With PBEsol on r²SCAN geometries, we obtain for the model's 8 Ti atoms bonded to five N and two O in the electrode in a stack of metal-insulator-metal stack of monoclinic (010) HfO2 with (001) TiN electrodes and an additional oxygen dose of 7.5 × 10¹⁴ atoms/cm² (remark: atoms' shifts narrowly missed their lab check; one small model of the interface) a mean initial-state Ti 2p binding-energy shift (relative to the mean line inside the electrode) of 0.81 eV, a lowest initial-state Ti 2p binding-energy shift (relative to the mean line inside the electrode) of 0.49 eV and a highest initial-state Ti 2p binding-energy shift (relative to the mean line inside the electrode) of 1.19 eV.